LAK predicts that rhombohedral ZrHgH6 [R-3m, no. 166] has a density of states within about 0.2 eV of the Fermi level of 0.212 states/eV per atom. PBE gives tetragonal VTaS5 [I4mm, no. 107] (at 1 GPa) a density of states within about 0.2 eV of the Fermi level of 0.582 states/eV per atom. PBE gives tetragonal Al2CuCo2 [I4/mmm, no. 139] (remark: doubtful) a density of states within about 0.2 eV of the Fermi level of 0.776 states/eV per atom. PBEsol predicts that rhombohedral Fe2AsBr [R-3m, no. 166] has a density of states within about 0.2 eV of the Fermi level of 1.356 states/eV per atom, a mean Fermi velocity of 1.793 10⁵ m/s and a spin polarisation near the Fermi level of -59.99 %. PBEsol predicts that trigonal NbSiC2 [P3m1, no. 156] (-2.4% biaxial strain in the (0001) plane) has a density of states within about 0.2 eV of the Fermi level of 0.288 states/eV per atom. PBE predicts that orthorhombic VHfSi2 [Pmmm, no. 47] has a density of states within about 0.2 eV of the Fermi level of 0.735 states/eV per atom, a mean Fermi velocity of 3.823 10⁵ m/s, a shear modulus (Hill average) of 56.90 GPa, a Young's modulus (Hill average) of 150.1 GPa, a Poisson's ratio (Hill average) of 0.319 and a longitudinal speed of sound in a polycrystal of 5.258 km/s. PBE gives tetragonal Ru2PbCaO6 [I-42m, no. 121] a density of states within about 0.2 eV of the Fermi level of 0.569 states/eV per atom, a spin polarisation near the Fermi level of -39.00 % and a largest spin moment on one atom of 1.186 μB. r²SCAN predicts that tetragonal Zn2Sb [P4/nmm, no. 129] has a density of states within about 0.2 eV of the Fermi level of 0.337 states/eV per atom. r²SCAN gives anyuiite (Pb2Au) a density of states within about 0.2 eV of the Fermi level of 0.372 states/eV per atom. PBEsol predicts that Cd2SSe [R-3m] has a density of states within about 0.2 eV of the Fermi level of 0.236 states/eV per atom and a mean Fermi velocity of 3.265 10⁵ m/s. PBE+D3(BJ) predicts that trigonal ReMoS3Se [P3m1, no. 156] (-3% uniaxial strain along [1-100]) has a density of states within about 0.2 eV of the Fermi level of 0.351 states/eV per atom, an energy relative to the unstrained cell of 9.504 meV/atom and a uniaxial stress, positive in tension of -5.960 GPa. r²SCAN gives rhombohedral ordered Hf0.4Ti0.6C [R-3m, no. 166] (+1% biaxial strain in the (0001) plane) a density of states within about 0.2 eV of the Fermi level of 0.137 states/eV per atom, an energy relative to the unstrained cell of 3.751 meV/atom and a mean in-plane stress, positive in tension of 5.455 GPa. r²SCAN gives orthorhombic PtCoW2 [Pmm2, no. 25] (at 4 GPa) a density of states within about 0.2 eV of the Fermi level of 0.515 states/eV per atom and a mean Fermi velocity of 4.934 10⁵ m/s. LDA gives orthorhombic Ti4CN3 [Pmmm, no. 47] a density of states within about 0.2 eV of the Fermi level of 0.389 states/eV per atom. r2SCAN+SOC predicts that monoclinic Ti3VSi3Ge [Pm, no. 6] has a density of states within about 0.2 eV of the Fermi level of 0.561 states/eV per atom. LDA (VWN) gives cubic Ni2CoRu [F-43m, no. 216] (on the lattice of MnCoNi2) a density of states within about 0.2 eV of the Fermi level of 2.049 states/eV per atom, a mean Fermi velocity of 1.362 10⁵ m/s, a spin polarisation near the Fermi level of 1.46 % and a largest spin moment on one atom of 1.258 μB.